Simulation summary

Compound & Symmetry & System & Functional & Change in volume [%] \\
\hline
L10 FeNi & - & pressure: 4 GPa & DFT-PBEsol & -1.837 \\
AuAlTeSe & P4mm, #99 & pressure: 4 GPa & DFT-r2SCAN & -4.699 \\
PtCuAl$_6$ & P4/mmm, #123 & pressure: 3 GPa & DFT-r2SCAN & -2.397 \\
Hg$_2$ZnSeTe$_2$ & P3m1, #156 & pressure: 4 GPa & DFT-r2SCAN & -7.310 \\
V4IrNi3 & R-3m & at 6 GPa & DFT-PBEsol & -2.429 \\
Co$_4$NiCu$_3$ & R-3m, #166 & pressure: 7.5 GPa & DFT-PBEsol & -3.352 \\
Bi$_3$InS$_6$ & R3m, #160 & pressure: 1.5 GPa & r²SCAN+D3(BJ) & -3.760 \\
Nb$_4$Ta$_3$Mo$_2$ & P-3m1, #164 & pressure: 2 GPa & DFT-r2SCAN & -0.965 \\